{"compound": "Ta₂V₃Mn", "space_group": "R3̄m, No. 166", "system": "keeping the Zr₂V₃Mn lattice", "method": "AM05", "density of states within about 0.2 eV of the Fermi energy [states/eV per atom]": 0.522}